First-principles data

With r2SCAN-L, we obtain for Sb3 Sc1 Se6 in No. 166 (remark: doubtful: it includes the strain energy of another functional's geometry) an E − E(R3m order, 17% unlike pairs) of 3.052 meV atom⁻¹.